First-principles data

gamma-silicon nitride by PBE+D3(BJ) (remark: doubtful: it includes the strain energy of another functional's geometry) → energy relative to the I-43d structure 3.27 meV/atom
lead cadmium telluride (PbCdTe2) (I4/mcm) by SevenNet-0 (machine-learned potential) → lowest optical phonon at the zone centre (negative if imaginary) -49.26 cm⁻¹
bismuth niobium telluride (BiNbTe5) (Pm) by DFT-LDA (remark: doubtful) → mean electron mass 2.04 m_e
aluminum gallium arsenide (AlGaAs2) (P-4m2) by DFT-LDA → calculated band gap 0.9 eV
HfZr2TiO8 (Cmm2), -4.5% biaxial strain in the (001) plane by mBJ (remark: doubtful) → mean electron mass 1.84 m_e
In3B3N5As (Cm) by DFT (PBEsol) → volume 13 Å³/atom
NiPtAl5 (R3m) by EAM (force field) (remark: doubtful: it relaxed to a cell whose proportions differ from the given one's by over 8%; without LO-TO splitting) → top optical phonon 298 cm-1
indium gallium phosphide (InGaP2) (R-3m) by r2SCAN meta-GGA → density of states within about 0.2 eV of the Fermi level 0.523 states/eV per atom, mean Fermi velocity 6.734 10⁵ m/s
SiGe (P3m1) by DFT (PBEsol) → mean electron mass 0.27 m_e
calcium titanate (Pnma) by DFT-LDA → hole mass (harmonic mean over directions) 0.733 m_e
RuSi (P213), on the lattice of CoSi by PBEsol0 (remark: doubtful) → calculated band gap 1.2 eV
Ga3TeSe2 (Cm), (001) in-plane biaxial strain of -2.4% by PBE+D3(BJ) → volume 25 Å³/atom